First-principles data

cubic scandium(III) oxide (space group Ia-3, No. 206), diffusion of interstitial carbon, path: the lowest for long-range travel, charge -2 | DFT (PBEsol) (remark: a rival form or path lies close; not checked against measurements) | ΔVm (> 0 if the migration barrier rises under compression) -2.1 Å^3 | lowest slope of migration energy vs. tensile biaxial strain in the (001) plane among hop orientations 8 meV/% | strain derivative of the migration barrier for biaxial strain in the (001) plane (tensile positive), maximum over orientations 40 meV/% | lowest (signed) strain coefficient of the migration energy among orientations, under uniaxial tension along [110] -118 meV/% | highest change in migration barrier per unit tensile strain over all orientations, uniaxial stress along [110] 138 meV/%
zinc-blende GaAs (space group F-43m), Sb migration by the interstitial mechanism, path: the lowest for long-range travel, charge +1 | DFT (PBEsol) (remark: a rival form or path lies close; the same calculation in r2SCAN missed its lab check) | ΔVm (> 0 if the migration barrier rises under compression) -3.4 Å^3 | lowest slope of migration energy vs. tensile biaxial strain in the (001) plane among hop orientations 16 meV/% | strain derivative of the migration barrier for biaxial strain in the (001) plane (tensile positive), maximum over orientations 16 meV/% | lowest (signed) strain coefficient of the migration energy among orientations, under uniaxial tension along [110] -44 meV/% | highest change in migration barrier per unit tensile strain over all orientations, uniaxial stress along [110] 60 meV/%
calcium difluoride (space group Fm-3m, No. 225), diffusion of interstitial tin, path: the lowest for long-range travel, charge +2 | hybrid DFT (HSE06) (remark: depends on the cell's size; a rival form or path lies close; not checked against measurements) | ΔVm (> 0 if the migration barrier rises under compression) 7.5 Å^3 | slope of migration energy vs. tensile biaxial strain in the (001) plane -58 meV/% | lowest (signed) strain coefficient of the migration energy among orientations, under uniaxial tension along [110] -68 meV/% | highest change in migration barrier per unit tensile strain over all orientations, uniaxial stress along [110] 32 meV/%
corundum (aluminium oxide), diffusion of interstitial tantalum, path: the lowest for long-range travel along one line, charge +2 | DFT (r2SCAN) (remark: a rival form or path lies close; not checked against measurements) | ΔVm (> 0 if the migration barrier rises under compression) 1.7 Å^3